DFT results

Gd3Al4SiO11N (F222, orthorhombic) was studied in r²SCAN (remark: the magnetic order is undecided), where its max. atomic moment equals 6.88 Bohr magnetons, its magnetization equals 0.00 T and its energy advantage of parallel spin alignment over the best alternative arrangement equals -1 meV per magnetic atom.

Within r²SCAN+rVV10, the (1 0 -2) face of ordered Mg0.5Cd0.5InI3 (P2_1/m, monoclinic) is found to have an E_surf of 0.18 J m⁻².

Within r²SCAN, the (1 0 0) face of ordered ZnSn0.5Si0.5P2 (I-4, tetragonal) is found to have an E_surf of 0.97 J m⁻².

Within HSE06 without dispersion (on r²SCAN+rVV10's structures), sodium hexahydroxogermanate (Na2Ge(OH)6) (R-3, rhombohedral) (scheme: MBD-FI, parts: layers) is found to have an exfoliation energy (HSE06, no vdW correction) of 4.6 meV/Å^2.

Within r²SCAN+rVV10, CsNaCuTaTe2Se2 (Ama2) is found to have a net spin moment of 0.00 μ_B/atom.

The (2 2 -1) face of La3AgSb2Te2 (Cc, monoclinic) was studied in r²SCAN+rVV10 (remark: may be polar), where its E_surf equals 0.91 J m⁻².

The (2 2 1) face of TiIrPt2 (P4/mmm, tetragonal) was studied in r²SCAN, where its electron work function equals 4.88 eV.

Within r²SCAN, a dilute solid solution of oxygen in Sc4Ta2C5 (P-3m1, trigonal) is found to have a C-site substitutional solution enthalpy of O of -8.64 eV, a solution energy of O on the C site at saturation of -1.79 eV and an O_C defect relaxation volume ΔV_rel of -2.1 Å3.

Zn8(NH2)3(OH)2F11 (Pm) was studied in HSE, where its atomic volume equals 11.4 Å³ per atom.

VO[BO2F(OH)] (P-1) was studied in r²SCAN+U+rVV10, where its atomic volume equals 11.6 Å³ per atom.

Within r²SCAN+rVV10, Nd4Te3 (I-43d) is found to have a ΔHf of -1.45 eV/atom.

Within r²SCAN, HfTi2O6 (P-31m) is found to have a ρ of 6.24 g/cm^3, a decomposition energy (negative if stable) of 36 meV/atom and a cohesion energy of 7.09 eV/atom.